First-principles data

An O atom (bonded to 1 In and 3 Zn; 3.65 Å from the defect) at an O vacancy holding one H (charge +1; as H on metal; the missing O was bonded to 2 In and 2 Zn; nearest metals Zn at 1.7 Å, Zn at 2.0 Å, In at 2.1 Å, In at 3.0 Å and In at 3.5 Å) in amorphous InGaZnO4 (cooled at 270 K/ps) was studied in HSE06 on r2SCAN geometries (remark: such values missed their lab check; a learned potential made the glass), where its C_Q(¹⁷O) equals 3.00 MHz.